Computed values

Mn3Ir in P4/mmm
functional: r²SCAN
site moments (Ir): 0.14 μB

Sc3ZnGa2 in P4/mmm
functional: r²SCAN
elastic constant (C11): 116 GPa
elastic constant (C12): 66.9 GPa
elastic constant (C13): 70.5 GPa
elastic constant (C33): 112 GPa
elastic constant (C44): 79.1 GPa
elastic constant (C66): 78.9 GPa

C20H22AuF6N2O6Sb in P-1
functional: r2SCAN+rVV10
electron mass (at 5° from a): 1.0 m_e
electron mass (at 12° from the normal to the ac plane): 7.4 m_e

Y3Ir2Zn in P4/mmm
functional: r²SCAN
resistivity times mean free path along worst axis: 22.6 ×10⁻¹⁶ Ω m²

BaCu2SnSeS3 in P1
functional: r2SCAN+rVV10
gap slope with pressure: 50.6 meV/GPa
computed gap slope with log volume: -1.94 eV
computed least direct gap slope with log volume: -1.94 eV
hydrostatic bulk modulus: 38.5 GPa

MgHf2Pd3 in P-3m1
functional: r²SCAN
nearest neighbours (Hf–Pd): 2.76 Å
nearest neighbours (Mg–Pd): 2.76 Å

Mg6IrCu5 in Cmmm
functional: r²SCAN
permittivity at 633 nm (ε1): -16
permittivity at 633 nm (ε2): 15

Ca3Ag2Sn in P-3m1
functional: r²SCAN
remark: metallic, and in good metals electrons carry most of the heat
bulk over shear modulus: 1.69
longitudinal sound speed: 3.95 km/s
transverse sound speed: 2.27 km/s
mean sound speed: 2.53 km/s
Debye temperature: 254 K
minimum lattice thermal conductivity: 0.54 W/(m K)